{"compound": "Cd6 Mg2 S5 Se3", "space_group": "P3m1, #156", "method": "r2SCAN meta-GGA", "mean atomic volume [Å^3/atom]": 26}
{"compound": "Co1 Ni5 S8", "space_group": "F-43m, #216", "method": "r2SCAN meta-GGA", "mean atomic volume [Å^3/atom]": 15}
{"compound": "SrVO2H", "space_group": "P4/mmm", "method": "HSE06 hybrid DFT", "enthalpy of formation [eV/atom]": -2.3}
{"compound": "Ca2Au6In", "space_group": "Fm-3m", "method": "PET-MAD-S 1.6 (machine-learned potential)", "Voigt–Reuss–Hill shear modulus [GPa]": 8.55, "Young's modulus E in the Hill approximation [GPa]": 24.77, "elastic stiffness constant C11 [GPa]": 122.9, "elastic stiffness constant C12 [GPa]": 58.22, "elastic stiffness constant C44 [GPa]": 1.89, "Voigt-Reuss-Hill Poisson ratio ν_VRH": 0.448}
{"compound": "Se1 Sn2 Te1", "system": "2D sheet, strained -1% along both in-plane axes", "method": "LAK", "remark": "doubtful: it relaxed to a cell whose proportions differ from the given one's by over 8%", "direction-averaged hole mass m_h (harmonic mean) [m_0]": 0.620, "strain energy per atom [meV atom⁻¹]": 1.618, "mean in-plane stress (σ_xx + σ_yy)/2 (negative in compression) [N/m]": -0.389}
{"compound": "Ag1 Pt7", "space_group": "Fm-3m, #225", "method": "DFT-LDA", "calculated VBM–CBM gap [eV]": 0.0}
{"compound": "Cu3 Ni4", "space_group": "I4/mmm, #139", "system": "-0.75% biaxial strain parallel to (001)", "method": "r2SCAN meta-GGA", "cell parameter a [Å]": 2.463, "unit cell dimension c [Å]": 24.98, "density [g cm⁻³]": 9.321, "average nearest-neighbor distance [Å]": 2.441, "minimum first-shell coordination distance d_min of Cu [Å]": 2.463, "longest Cu bond length in the first coordination shell [Å]": 2.542}
{"compound": "RhCu5", "space_group": "Amm2", "method": "DFT (PBEsol)", "enthalpy of formation [eV/atom]": 0.0}
{"compound": "Pb1 Si5", "space_group": "Fmm2, #42", "method": "DFT (PBEsol)", "DOS within ~0.4 eV of E_F [states/eV per atom]": 0.138}
{"compound": "Mn1 S2 Zn1", "space_group": "P3m1, #156", "system": "FM ordering", "method": "DFT-LDA", "total magnetic moment per atom [μB per atom]": 1.2}
{"compound": "BaSrNi2Zn2Ge4", "space_group": "C222", "system": "at 8 GPa", "method": "r2SCAN meta-GGA", "DOS within ~0.2 eV of E_F [states/eV per atom]": 0.445}
{"compound": "Sn2CdZnSe4", "space_group": "I-42m", "method": "rev-vdW-DF2", "mean atomic volume [Å^3/atom]": 32}